DFT results

crystal  space group  functional  minimum optical phonon frequency ω_min at the Γ point (imaginary modes negative) [1/cm]  phonon-induced electrical resistivity parallel to the basal plane at room temperature [micro-ohm cm]  ρc (phonon-limited, 300 K) [micro-ohm cm]  electron-phonon coupling strength λ  electron mean free path λ (300 K) [nm]
BaHf2As2  I4/mmm  DFT-PBEsol  72.21  35.68  64.16  0.616  3.722